| Formula | System | Theory | Remark | ΔZPE of reaction (vs. free molecule + bare glass) [eV] |
|---|---|---|---|---|
| non-crystalline Ta<sub>2</sub>O<sub>5</sub> | reaction Ta-O + HBr → Ta-Br + H-O of one molecule with one Ta-O bond, scission of a representative 1.81 Å bond, with 5 O around the attacked tantalum and 2 Ta subtending 141° at the leaving oxygen | r²SCAN+rVV10 | a learned potential made the glass; other bonds change too; the molecule splits at another bond first; the attacked bond doesn't fully break; the search may have missed a lower form | 0.17 |